Computed values

F-43m CuBr(100) on P-4m2 InGaAs2(001) [zincblende (100)], fit 3 was studied in r2SCAN+rVV10 with HSE06 band edges (remark: not checked against measurements), where its valence band step from the substrate to the film equals -0.14 eV and its conduction band step from the substrate to the film equals 1.49 eV.